DFT results

r2SCAN+rVV10 predicts that a substrate-free ZrO2 film 6 cation layers thick, cut parallel to the (-111) plane of the monoclinic P21/c crystal (bare, doped with 1 Ce for Zr per 44 Å² cell, dopants in the outermost cation layer) (remark: not checked against measurements) has a Ce solution energy with fluorite CeO2 as the Ce source and monoclinic ZrO2 as the sink of -0.081 eV per Ce and a dopant-induced shift in the vacuum-level step ΔE_vac (dopant side minus far side) of -0.38 eV.